DFT results

CuIr₄RuW₂ (P3m1, trigonal) by r2SCAN meta-GGA → density of states within about 0.2 eV of the Fermi level 0.708 states/eV per atom
LaAl2C2 (P-3m1) by vdW-DF3-opt1 → density of states within about 0.2 eV of the Fermi level 0.255 states/eV per atom
AlMn₂Si, film, in (100) orientation,, ≈8-Å-thick layer with the outermost Al substituted by Zn, indices in the ordered crystal's lattice basis by r2SCAN meta-GGA → density of states within about 0.2 eV of the Fermi level 0.493 states/eV per atom, spin polarisation near the Fermi level -49.48 %, largest spin moment on one atom 3.691 μB
(101) CaRhSi surface (P4/nmm, tetragonal), d_slab = 14.0 Å by r2SCAN meta-GGA → density of states within about 0.2 eV of the Fermi level 0.539 states/eV per atom
Ta2Nb (I4/mmm), (100) surface, 11.5 Å film by r2SCAN+SOC → density of states within about 0.2 eV of the Fermi level 1.086 states/eV per atom
(100) Fe₃NiPt₂ surface (C2/m, monoclinic), d_slab = 12.8 Å by HSE06 hybrid DFT → density of states within about 0.2 eV of the Fermi level 0.357 states/eV per atom, spin polarisation near the Fermi level -32.62 %, largest spin moment on one atom 3.506 μB
CuMg₆Pd₂ (P-3m1, trigonal) by HSE12s → density of states within about 0.2 eV of the Fermi level 0.309 states/eV per atom
TiAl8 (I4/mmm) by DFT (PBEsol) → density of states within about 0.2 eV of the Fermi level 0.561 states/eV per atom, shear modulus (Hill average) 20.32 GPa, Young's modulus (Hill average) 56.80 GPa, elastic constant C11 111.1 GPa, elastic constant C12 91.38 GPa, elastic constant C13 70.85 GPa